Calculated properties

MoO(NH2)Cl2(ad) → MoO(NH2)Cl(ad) + Cl(ad) on β-Mo2N(001) (Mo/N-terminated) | RPBE//rev-vdW-DF2 (remark: the program warned about an electronic state) | forward activation barrier from the adsorbed reactant: 0.54 eV